Calculated properties

phonons alone in PBEsol, at 300 K run on LaAu2Al2 (P4/nmm) finished: electronic mean free path ℓ at T = 300 K = 4.7 nm